tetragonal Zr6AuAg [#139] was studied in DFT-r2SCAN, where its lattice constant a equals 4.544 Å, its lattice constant c equals 16.71 Å, its density equals 8.200 g/cm³, its mean distance to the nearest neighbour equals 3.044 Å and its shortest distance between two atoms equals 3.007 Å.
Within DFT (LDA), the (100) surface of monoclinic Pd5Se [#12] (d_slab = 7.7 Å) is found to have a density of states within about 0.2 eV of the Fermi level of 0.943 states/eV per atom.
Within MACE-MPA-0 (machine-learned potential), hexagonal Na3Ba3SbBi2 [#189] is found to have an energy of formation of -0.79 eV per atom.
The (100) surface of tetragonal CaNi2Ga2 [#129] (d_slab = 8.2 Å) was studied in HISS (remark: doubtful: it includes the strain energy of another functional's geometry), where its surface energy equals 1.21 J/m².
The (100) surface of orthorhombic Zr3SiN [#63] (d_slab = 3.4 Å) was studied in DFT (LDA), where its density of states within about 0.2 eV of the Fermi level equals 0.918 states/eV per atom.
Within DFT-PBEsol, the (110) surface of Ag2PdSnF8 [P-1] (3.7 Å film) is found to have a surface energy of 0.08 J/m².
The (001) surface of monoclinic NbV6Mo2 [#12] (d_slab = 8.7 Å) was studied in GAM (remark: doubtful: it includes the strain energy of another functional's geometry), where its surface energy equals 3.44 J/m².
The (100) surface of tetragonal Li2TlAsS4 [#121] (d_slab = 13.2 Å) was studied in HSE12+SOC, where its theoretical smallest direct gap equals 2.835 eV.
The (11-20) surface of MoCrC [P3m1] (4.4 Å film) was studied in DFT-r2SCAN, where its density of states within about 0.2 eV of the Fermi level equals 0.972 states/eV per atom.
Within DFT-PBEsol, TaZn7 [Fm-3m] is found to have a density of states within about 0.4 eV of the Fermi level of 0.335 states/eV per atom.
Within DFT (LDA), neutral H in an interstitial position (H_i) in orthorhombic Zr5Ge3 [#69] (32-site supercell) is found to have a density of states within about 0.4 eV of the Fermi level of 0.879 states/eV per atom.
The (010) surface of monoclinic ordered GeS0.5Te0.5 [#11] (d_slab = 8.0 Å) was studied in DFT-HSE06, where its theoretical smallest direct gap equals 1.037 eV.